* MgAl2O4 spinel [Fd-3m], In_Al center: r2SCAN (remark: this charge state isn't settled) d_min(In–O), q = +1 2.08 Å, off-center displacement of In (charge state +1) 0.02 Å
* CoCp(CO) adsorbed on Si-terminated CoSi2(111): RPBE//rev-vdW-DF2 (remark: the same calculation in rev-vdW-DF2 missed its lab check) E_f (vs. Co(s), CH4(g), H2O(g), H2(g)) 8.05 eV
* glassy SiO2, reaction Si-O + HBr → Si-Br + H-O of one molecule with one Si-O bond, for cleavage of one 1.63 Å bond selected for a low transition-state energy, where the attacked Si has 4 O neighbors and the departing O has 2 Si neighbors, with an Si–O–Si angle of 122°: r2SCAN on r2SCAN+rVV10 geometries (remark: not checked against measurements; a learned potential made the glass) reactant complex energy with respect to the isolated molecule and the empty glass -0.22 eV
* zinc blende Ge0.5Si0.5, vanadium replacing germanium, ordered cell, 1 × 10²⁰ defects per cm³, each with charge -1 and 2 unpaired electrons, no phonon scattering by free carriers: PBEsol (partly with r2SCAN force constants) + T-matrix and Boltzmann transport (remark: the same calculation in r2SCAN missed its lab check on dopants that give free carriers; leaves out scattering by the defect's spin or reorientation; from a small supercell, whose images affect the defect strongly; the real, disordered material conducts heat much less well) lattice thermal conductivity κ_L at 200 K 63.2 W/mK, lattice thermal conductivity κ_L at 400 K 36.5 W/mK, lattice thermal conductivity κ_L at 600 K 26.8 W/mK
* rock salt TiC [Fm-3m], Au_Ti center: RPBE (remark: not checked against measurements) principal value of the isotropic elastic dipole tensor, P (positive = expansive) 5.5 eV
* gaseous SOBr⁻, triplet, anion of: bromooxosulfur: ωB97X-D3(BJ) (remark: a ground state's spin is unsure) d(S–O) 1.498 Å, d(S–Br) 3.070 Å, Br–S–O angle 180 °
* Mo3Si [Pm-3n], free-standing 0.55 nm diameter [100] nanowire, 8 atoms per repeat, as Mo6Si2: RPBE on rescaled r2SCAN geometries (remark: this method missed its lab check on elements' work functions) workfunction ϕ 4.10 eV
* polar Pca2₁ phase of ZrO2 with 6.25 cat.% Y and F on 3.12% of anion sites, 0 GPa, Zr30Y2O62F2 quasirandom supercell, single configuration: HSE06 (remark: not checked against measurements) B_VRH 202 GPa, G_H 104 GPa
* the aqueous oxidation of the In-As bond of In(OH)2(H2O)-AsH2 (a cluster model of InAs) by H2O2 with H3O⁺, 3 further explicit waters, etchant at 1 mol/L, its parts already together, multistep oxidation: ωB97M-V/SMD//B3LYP-D4 (remark: this method missed its lab check; probably too high, as this functional overestimates saddles with a long O-O bond; includes the metal's uptake of water; the metal may hold too few waters) electronic energy of the first transition state relative to the separated reactants (As-O forms, O-O breaks and 2 H transfers) 14.9 kJ/mol
* aqueous-phase scission of the germanium–silicon bond in Ge(GeH3)2(OH)-SiH3 (a molecular model for SiGe) by the F⁻ ion, direct reaction in 1 M etchant without forming an adduct, 3 extra explicit solvent waters: r2SCAN-D4/SMD//B3LYP-D4 (remark: this method missed its lab check; ωB97M-V's barriers for Ge and SiGe are far above those from measured etch rates) maximum Gibbs energy rise from the reactants or any minimum to a later transition state at 25 °C 136.0 kJ mol⁻¹, base-10 logarithm of the per-bond Eyring rate in s⁻¹ at 25 °C and an etchant concentration of 1 mol L⁻¹ -11.0
* the gas-phase dissociative electron attachment e⁻ + Ge(OH)(OiPr) → Ge(OiPr)⁻ + OH: PBE0-D3(BJ)//ωB97X-D3(BJ) (remark: not checked against measurements) E_th (thermochemical, 0 K) 3.62 eV
* 3C-SiC, (H_i + C_Si) complex, most stable configuration of each charge state: HSE06 (remark: not checked against measurements) formation energy relative to the unstrained crystal at -1.5% hydrostatic volume strain, defect charge 0 -71 meV, formation energy relative to the unstrained crystal at +1.5% hydrostatic volume strain, defect charge 0 66 meV, ΔE_f at -2% biaxial strain in the (001) plane, lowest-energy defect orientation, q = 0 -138 meV, ΔE_f at +2% biaxial strain in the (001) plane, lowest-energy defect orientation, q = 0 105 meV, formation energy at -1% strain under [110] uniaxial stress relative to the unstrained crystal, charge state 0, energetically most favourable orientation -118 meV, formation energy at +1% strain under [110] uniaxial stress relative to the unstrained crystal, charge state 0, energetically most favourable orientation -56 meV
* cubic C [Fd-3m], brittle cleavage parallel to the (110) crystallographic plane, bulk interplanar distance at the cut d = 1.26 Å: r2SCAN largest magnetic moment on any atom after rigid separation by 1.4 Å 0.32 Bohr magnetons, largest magnetic moment on any atom after rigid separation by 1.9 Å 0.40 Bohr magnetons, largest magnetic moment on any atom after rigid separation by 2.6 Å 0.42 Bohr magnetons, largest magnetic moment on any atom after rigid separation by 3.6 Å 0.42 Bohr magnetons, maximum local magnetic moment at large rigid separation 0.43 Bohr magnetons
* Si-I, Mo_i center, uncharged: HSE06 (remark: from a small supercell, whose images affect the defect strongly) d_Mo–Si (4 nearest Si) 2.43 Å, Mo–Si stretching force constant for the 4 nearest Si neighbors 5.6 eV/Å², molybdenum–silicon separation for the 5th to 10th closest neighbouring silicon atoms 2.74 Å, k_stretch(Mo–Si) for the 5th–10th nearest Si 3.0 eV/Å²
* amorphous oxide with a metal composition of In:Ga:Zn = 4:1:1, Zn atom (bonded to 4 O; to 5 O without the defect; 3.53 Å from the defect) at interstitial H (charge -1; as a hydroxyl; nearest metals Ga at 2.5 Å, In at 2.6 Å, In at 2.7 Å, Ga at 2.8 Å and In at 3.1 Å): r2SCAN (remark: such values missed their lab check; a learned potential made the glass; metals trap two of the electrons, and in HSE06 such forms are almost never as stable as charge +1; includes a lasting rearrangement of the glass) ⁶⁷Zn C_Q -30.0 MHz, asymmetry parameter of the nuclear quadrupole interaction 0.17
* CH2CH(CH2)O(a) → CH2CH(CH)O(a) + H(a) on the Ir(111) facet: rev-vdW-DF2 (remark: not checked against measurements) reaction energy with each species adsorbed separately 0.49 eV
* isolated Zr⁰–Au⁰ atom pair, zero of energy at infinitely separated atoms, lowest electronic state obtained: scalar-relativistic MP2 (remark: not checked against measurements) interatomic potential energy U(r) at r = 1.3 Å 62.92 eV, interatomic potential energy U(r) at r = 1.4 Å 39.80 eV, interatomic potential energy U(r) at r = 1.5 Å 24.77 eV, interatomic potential energy U(r) at r = 1.6 Å 15.01 eV, interatomic potential energy U(r) at r = 1.8 Å 4.477 eV, interatomic potential energy U(r) at r = 2 Å -0.132 eV
* bare anatase TiO2(101), ordered monolayer of the phosphonic acid C11H25O4P (R-PO(OH)2 → RPO3H* + H*, R = 11-hydroxyundecyl, H* on a surface anion), 2.58 molecules per nm², 1 per cell: rev-vdW-DF2 (remark: this kind of calculation missed its lab check; such tilts were far too large) inclination of the molecular tails to the surface normal 64 °
* SiH2Br2/C54-TiSi2(131) (Si/Ti-terminated, axis convention a < b < c): rev-vdW-DF2 (remark: this method missed its lab check on binding energies; an adsorbate has partly split; some starts fell apart, so it may be short-lived) Gibbs adsorption energy within the harmonic approximation at 200 °C and 10 Pa -0.72 eV, Gibbs adsorption energy within the harmonic approximation at 300 °C and 10 Pa -0.47 eV, Gibbs adsorption energy within the harmonic approximation at 400 °C and 10 Pa -0.21 eV
* gas-phase dissociative electron attachment e⁻ + TaMeCl4 → TaMeCl3⁻ + Cl: B2GP-PLYP-D3(BJ)//ωB97X-D3(BJ) (remark: not checked against measurements; a ground state's spin is unsure) E_th (thermochemical, 0 K) 2.62 eV
* hexagonal TaN [P-6m2], isolated [2-1-10] nanowire with a diameter of 0.43 nm, made, longitudinal transport at 300 K, one 4-atom Ta2N2 unit per period: RPBE on rescaled r2SCAN geometries (remark: not checked against measurements) ballistic conductance 1.58 G₀, ballistic conductance per unit area 0.820 ×10¹⁵ S/m², ballistic conductance per unit area relative to bulk 19.8, (σ/τ)/(σ/τ)_bulk at equal constant τ 29.8, fraction of the ballistic conductance carried by the more conductive spin channel 95 %
* a-InGaZnO4 obtained at a quenching rate of 270 K ps⁻¹, Zn atom (bonded to 4 O; 2.10 Å from the defect) at an O vacancy holding one H (charge +1; as H on metal; the missing O was bonded to 1 Ga and 3 Zn; nearest metals Ga at 1.8 Å, Zn at 2.1 Å, Zn at 2.3 Å, Zn at 2.8 Å and Zn at 2.9 Å): LAK on r2SCAN geometries (remark: such values missed their lab check; a learned potential made the glass) ⁶⁷Zn C_Q 36.8 MHz
* aqueous reaction Si(NHSiH3)(OH)2-NHSiH3 + F⁻ (Si–N cleavage, SiN_x cluster model), explicit solvation by 3 further H2O, 1 mol dm⁻³ etchant, by an associative mechanism: ωB97M-V/SMD//B3LYP-D4 (remark: this method missed its lab check; ωB97M-V's Si-N barriers are far below those from measured etch rates) electronic part (gas phase) of the Gibbs activation barrier at 25 °C -33.4 kJ mol⁻¹, ΔΔG‡_solv (continuum model, 25 °C) 20.7 kJ mol⁻¹, contribution of the zero-point energy change to the free energy of activation at 25 °C 10.6 kJ mol⁻¹, thermal enthalpy contribution to ΔG‡ at 25 °C -8.1 kJ mol⁻¹, −TΔ‡S (25 °C) 75.0 kJ mol⁻¹
* Al3Ti [I4/mmm], randomly placed Ti atoms on Al sites, D022 structure, 12.0 per 100 lattice sites, or 16% of the Al sites: LDA on PBEsol geometries density of states at the Fermi level 0.75 states/(eV atom)
* a-HfO2 with an OH site density of 6.7 sites/nm², reaction O-[C5H13O2Si]* + Hf(OtBu)4 → O-Hf(OtBu)3* + [C5H13O2Si]OtBu* (Hf(OtBu)4 = tetrakis(tert-butoxo)hafnium) at a full inhibitor layer of trimethoxy(propyl)silane (bound by Si(nPr)(OMe)3 + H* → SiC5H13O2* + CH4O; 2.5 per nm²), cell footprint 1.19 nm²: r2SCAN+rVV10 (remark: not checked against measurements; one patch of a glass that a learned potential made; other bonds change too) reaction energy before product desorption, relative to the separated reactants 1.07 eV
* isolated Co⁰–Au⁰ atom pair, lowest of the calculated electronic states: scalar-relativistic r2SCAN highest occupied one-electron energy level at an internuclear separation of 0.35 Å -4.87 eV, highest occupied one-electron energy level at an internuclear separation of 0.4 Å -5.09 eV, highest occupied one-electron energy level at an internuclear separation of 0.45 Å -5.16 eV, highest occupied one-electron energy level at an internuclear separation of 0.5 Å -5.18 eV, highest occupied one-electron energy level at an internuclear separation of 0.6 Å -5.62 eV, highest occupied one-electron energy level at an internuclear separation of 0.7 Å -5.02 eV
* Hf substituting for one Ru atom 2.3 Å beneath the stepped Ru(10-15) surface: rev-vdW-DF2 (remark: this method missed its lab check on pure metals) substitutional energy of Hf at the Ru site (μ_Hf and μ_Ru from the pure solids) -1.13 eV, segregation energy relative to the equivalent site 3.9 Å below the surface (negative if this site is favored) -0.22 eV
* wurtzite GaN, (0001) film at -2% biaxial strain: LDA (remark: the same calculation in r2SCAN+rVV10 missed its lab check) ε∞ (E ⊥ c) 5.49, ion-clamped dielectric constant parallel to c 5.84
* isolated Na⁰–Kr⁰ atom pair, spin-polarized (unrestricted), lowest state found: scalar-relativistic CCSD(T) (remark: unlike r2SCAN's) number of unpaired electrons (n_α − n_β) at r = 0.3 Å 1
* polar o-HfO2 co-doped on the cation sublattice with Ca (6.25%) and Mo (6.25%), zero stress, single Hf28Ca2Mo2O64 SQS cell, homogeneous polarization switching with polar and spacer layers interchanged: r2SCAN (remark: the same calculation in r2SCAN+rVV10 missed its lab check; another path to the same state is lower; real films switch at far lower fields) ideal coercive field from the steepest point of the switching energy profile, forward 15.4 MV/cm, intrinsic coercive field for backward switching, from the steepest slope of the energy path 13.1 MV/cm
* NBN(a) → BN(a) + N(a) on the Mo(110) facet: optB88-vdW//rev-vdW-DF2 (remark: the same calculation in rev-vdW-DF2 missed its lab check) E_TS − E_IS, with the adsorbed reactant as initial state 0.98 eV
* freestanding GeO2 thin film with (001) surfaces and 8 cation layers derived from the orthorhombic α-PbO2-type structure (Pbcn), indices based on a 4.3 × 5.3 × 4.8 Å unit cell, bare surfaces: one-shot HSE06 on r2SCAN+rVV10 orbitals and geometries (remark: not checked against measurements) specific surface energy (mean of both faces) 1.31 J m⁻², energy relative to bulk rutile (P42/mnm) 349.2 meV per cation, bulk energy difference ΔE (parent crystal minus P42/mnm rutile) 115 meV per cation